{"formula": "Al4PAsSb2", "sg": "P-4m2", "xc": "LDA", "remark": "without LO-TO splitting", "highest phonon wavenumber at q = 0 (without LO–TO splitting) [cm⁻¹]": 403}
{"formula": "tetragonal ordered Cs0.5Na0.5MgP", "sg": "P4mm", "xc": "PBEsol", "electron band mass [mₑ]": 0.19}
{"formula": "Au2ZnGeTe4", "sg": "I-4", "case": "on the lattice of Ag2ZnGeTe4", "xc": "PET-OMat-S (machine-learned potential)", "remark": "without LO-TO splitting", "highest phonon wavenumber at q = 0 (without LO–TO splitting) [cm⁻¹]": 185}
{"formula": "orthorhombic ScAl2N3", "sg": "Immm", "xc": "r2SCAN", "crystallographic density D_x [g cm⁻³]": 4.149, "mean distance to the closest neighbouring atom [Å]": 2.040, "lattice constant a [Å]": 2.955, "lattice parameter b [Å]": 4.300, "lattice parameter c [Å]": 8.878, "⟨d⟩ from the Al site to its 6 NNs [Å]": 2.084}
{"formula": "SrYInSnO6", "sg": "R3", "xc": "LDA", "average high-frequency dielectric constant": 4.263, "n_avg (long-wavelength limit, mean over directions)": 2.065, "optical anisotropy Δn (n_e − n_o)": -0.068}
{"formula": "tetragonal RuPb2", "sg": "I4/mcm", "xc": "HSE06", "remark": "without LO-TO splitting", "highest phonon wavenumber at q = 0 (without LO–TO splitting) [cm⁻¹]": 187}
{"formula": "tetragonal TaRu3Si2", "sg": "P4/mmm", "xc": "WC", "calculated electronic band gap [eV]": 0.00}
{"formula": "Ag2HgSiS4", "sg": "Pmn21", "xc": "TASK", "reciprocal of the direction-averaged inverse hole effective mass [mₑ]": 0.906}
{"formula": "orthorhombic Ag2HgGeS2Se2", "sg": "Fmm2", "xc": "r2SCAN", "remark": "without LO-TO splitting", "highest phonon wavenumber at q = 0 (without LO–TO splitting) [cm⁻¹]": 348}
{"formula": "tetragonal ScTiRh", "sg": "P4/nmm", "xc": "PET-OMAD-S (machine-learned potential)", "G_Hill [GPa]": 47.20, "E_VRH [GPa]": 122.9, "C11 [GPa]": 178.9, "C12 [GPa]": 61.94, "C13 [GPa]": 76.10, "C33 [GPa]": 144.7}
{"formula": "trigonal Sc2O2Se", "sg": "P-3m1", "xc": "GAM", "remark": "without LO-TO splitting", "highest phonon wavenumber at q = 0 (without LO–TO splitting) [cm⁻¹]": 470}
{"formula": "cubic IrGa2", "sg": "Fm-3m", "xc": "optB88-vdW", "C44 [GPa]": 20.65, "Poisson's ratio (Voigt–Reuss–Hill average)": 0.424, "polycrystalline longitudinal elastic wave velocity v_l [km s⁻¹]": 3.767, "transverse wave speed c_T in a polycrystalline solid [km s⁻¹]": 1.372, "Debye temperature from elastic constants [K]": 178.2}